First-principles data

## Co10Ni3Pt3 (space group Imm2, orthorhombic)
EAM (force field) results
polycrystalline shear wave velocity: 2.185 km/s
θD from elastic constants: 323.5 K

## BaCuO6I (space group P312, trigonal), S dopant on an O site (S_O), doped with 16.7% sulfur
r²SCAN+D3(BJ) results
computed largest energy gap near the Fermi level: 2.091 eV
computed gap between the highest occupied and lowest unoccupied levels: 0.736 eV

## ScBiSe3(100) (space group P21/m, monoclinic), 13.0 Å slab
LDA results
remark: doubtful: it includes the strain energy of another functional's geometry
E_surf: 0.68 J/m2

## V5Mo7(100) (space group C2/m, monoclinic), 12.9 Å slab
PBEsol results
electron work function: 4.66 eV

## Mo2Ir3Co3 (space group P-6m2)
rev-vdW-DF2 results
near-Fermi-level density of states (DOS, window half-width ≈ 0.4 eV): 0.852 states/eV per atom
spin polarisation of the electronic states near the Fermi level: 2.32 %
largest single-site spin moment (m_max): 0.670 μB

## HfZrAg (space group P4/nmm, tetragonal), Pb dopant on an Ag site (Pb_Ag), substitution level 1/8
r²SCAN+SOC results
remark: doubtful: it includes the strain energy of another functional's geometry
substitutional energy: -0.12 eV

## TiNi2Al (space group Fm-3m, cubic)
PBEsol results
average volume per atom: 12.4 Å³/atom

## Hf4NiGe4 (space group C2/m), (110) surface, 6.9 Å film
r2SCAN results
near-Fermi-level density of states (DOS, window half-width ≈ 0.2 eV): 0.683 states/eV per atom

## Ta7Se12 (space group C2/m, monoclinic)
rVV10 results
average volume per atom: 21.9 Å³/atom

## MgY2AlN (space group P4/mmm, tetragonal)
HSE06 results
near-Fermi-level density of states (DOS, window half-width ≈ 0.4 eV): 0.134 states/eV per atom

## magnesium fluoride, film with its surfaces parallel to the (110) planes, ~10 Å thick, outermost F replaced by Cl
LDA results
CBM depth below vacuum: 4.05 eV

## LaRhGe (space group P63/mmc, hexagonal)
PBEsol results
computed bandgap: 0.00 eV